Calculated properties

amorphous TiO2 with 4.1 OH per nm², reaction Mo(CO)6 → Mo(CO)5* + CO, 1.46 nm² cell
functional: HSE06-D3(BJ)//r2SCAN+rVV10
remark: r2SCAN+rVV10 missed its lab check on barriers; one patch of a glass that a learned potential made
E_a from the adsorbed state: 1.38 eV
E_TS relative to the separated reactants: 0.46 eV

saddle point for the gas-phase MoCl5 + HI → MoCl4I + HCl protonolysis reaction, on the S = 1/2 spin surface
functional: ωB97X-D3(BJ)
magnitude of the imaginary vibrational frequency: 566 1/cm
sum of Hirshfeld charges on the atoms of the first reactant: -0.04 e
excess of spin-up over spin-down electrons on the first reactant's atoms: 0.98

Ru(0001) slab with an ordered (2×2) overlayer of O adatoms in threefold hcp positions (¼ monolayer), N atom (bonded to H and 2 C) of intact adsorbed imidazole, adsorption density 0.99 nm⁻²
functional: r2SCAN on r2SCAN+rVV10 geometries
remark: the hole is probably overscreened in this small cell
Bader atomic charge q(N) in the core-hole final state, hole charge counted: -1.26 e
ΔN_Bader of the adsorbate (core-hole state minus ground state, overestimates charge transfer): 0.60

gas-phase reaction Mo(SiH3)F5 → MoF5 + SiH3
functional: PBE0-D3(BJ)
Mo-Si bond length to the leaving ligand in the reactant: 2.574 Å
overall Wiberg-Mayer bond order between the leaving ligand and the rest of the complex: 0.79
relaxed force constant of the bond that breaks: 133 N/m
sum of Bader atomic charges over the leaving ligand in the reactant: 0.46 e
D_e to unrelaxed fragments: 165 kJ mol⁻¹

NiI on Al/Ni-terminated NiAl(110)
functional: rev-vdW-DF2
remark: this method missed its lab check
formation energy relative to Ni(s), HI(g) and H2(g): -0.82 eV

amorphous Al2O3 with 7.2 OH per nm², reaction [C4H12NSi]* + Mo(MeCp)(CO)2(NO) → [C4H12NSi]Mo(MeCp)(CO)(NO)* + CO (Mo(MeCp)(CO)2(NO) = dicarbonyl(methylcyclopentadienyl)(nitrosyl)molybdenum) at a full inhibitor layer of bis(dimethylamino)dimethylsilane (bound by SiMe2(NMe2)2 + H* → SiC4H12N* + C2H7N; 1.8 per nm²), less one molecule per cell,, 1.11 nm² cell, gas at 10 Pa
functional: transition-state theory on HSE06-D3(BJ)//r2SCAN+rVV10
remark: not checked against measurements; an unconfirmed saddle; one patch of a glass that a learned potential made; the slab has a lower form; with estimated vibrations
log10(r_net / s⁻¹) per site at 150 °C, competing reactions neglected: -16.2
log10(r_net / s⁻¹) per site at 250 °C, competing reactions neglected: -13.6
log10(r_net / s⁻¹) per site at 350 °C, competing reactions neglected: -11.7

chlorine-passivated silicon (001) 2×1 surface at +1.5% strain parallel to the surface, reaction Sn (second layer) + Si (top layer) → Sn (top layer) + Si (second layer) (direct exchange between the top two layers; the two bonded atoms swap places directly, with no adatom or vacancy to help), lateral cell area of 2.44 nm²
functional: r2SCAN+rVV10
remark: not checked against measurements
net energy change on reaction, ΔE: 0.05 eV

gas-phase reaction Ir(C2H4)2Cp → Ir(C2H4)2 + Cp
functional: a collision-limit estimate on CCSD(T)//PBE0-D3(BJ) with Lindemann falloff
remark: not checked against measurements
decadic logarithm of the maximum rate coefficient in s⁻¹ at 300 °C in 100 Pa of N2: -13.8

cyclo[CH2CHCHCHCH2CHCHCH] on Si-terminated PtSi(011) (axes b < a < c)
functional: optB88-vdW//rev-vdW-DF2
remark: the same calculation in rev-vdW-DF2 missed its lab check
formation energy w.r.t. CH4(g) + H2(g): 6.73 eV

GaInZnO4 (space group R3m, no. 160), antimony dopant on a gallium site, ordered host, defect in charge state 0
functional: HSE06 (partly with r2SCAN force constants) + T-matrix
remark: not checked against measurements; the real, disordered material conducts heat much less well
phonon-scattering resonance frequency f_res: 1.5 THz

amorphous In-Zn-O with In:Zn = 2:1, O atom (bonded to 1 In and 3 Zn; 3.33 Å from the defect) at an O vacancy holding one H (charge +1; as H on metal; the missing O was bonded to 3 In and 1 Zn; nearest metals Zn at 2.2 Å, In at 2.2 Å, In at 2.3 Å, In at 2.3 Å and Zn at 3.4 Å)
functional: r2SCAN meta-GGA
remark: such values missed their lab check; a learned potential made the glass
¹⁷O NMR quadrupolar coupling parameter C_Q: -1.30 MHz
quadrupole asymmetry parameter η: 0.84

S substituting for Al at the Σ3 (112)[1-10] symmetric tilt grain boundary in RuAl with the CsCl structure, areal solute density 1/0.87 nm⁻²
functional: DFT (PBEsol)
remark: not checked against measurements
ΔW_sep per solute atom (Rice-Wang), solute at the most stable site of either fracture surface, negative for embrittlement: -1.55 eV